First-principles data

compound  space group  case  experiment  method  result
Ti<sub>2</sub>Ho<sub>2</sub>O<sub>7</sub> pyrochlore  -  -  -  a search for hops corrected in HSE06 (with a learned potential, which alone relaxed some or all structures)  copper interstitial migration energy along the most favorable pathway (HSE06) 1.175 eV
TcAs<sub>4</sub>  P-1  -  -  DFT-r2SCAN  shear modulus 79 GPa; modulus of elasticity 193 GPa
AlTi<sub>4</sub>C<sub>3</sub>  P6<sub>3</sub>/mmc  interstitial Fe  -  DFT (LDA)  E<sub>bind</sub> (single Fe interstitial) -1.29 eV; partial atomic volume of a single added Fe atom 3.5 Å3; M<sub>tot</sub>(host cell + one Fe atom) − M<sub>tot</sub>(host cell) 0.00 μB
Ti12Ge6Si6B  Pm  no spin  -  DFT-r2SCAN  computed energy gap 0.00 eV
Pd<sub>2</sub>NiAgO<sub>6</sub>  Cmmm  -  -  DFT-r2SCAN  mass per unit volume 7.24 g/cc; energy above the convex hull of competing phases 39 meV per atom; energy of cohesion 3.85 eV/atom; total density of states (TDOS) at E<sub>F</sub> 0.12 per eV per atom
PtLu<sub>2</sub>Si<sub>2</sub>  C2/m  species: H2  -  DFT-r2SCAN  negative of the reaction energy for H<sub>2</sub> uptake 0.99 eV per molecule; first-step H<sub>2</sub> uptake by mass 0.11 %
InAu<sub>3</sub>Ag<sub>3</sub>  P6<sub>3</sub>/m  (11-20) face  -  DFT-r2SCAN  γ<sub>surf</sub> 0.87 J/m^2
CaWO4  I41/a  -  size of the birefringence = 0.017 (scheelite, single crystal, natural gem mineral), refractive index = 1.92 (tetragonal, anisotropic)  r2SCAN+U, of the electrons alone, at long wavelengths  refractive index anisotropy (Δn) 0.012; index of refraction 1.898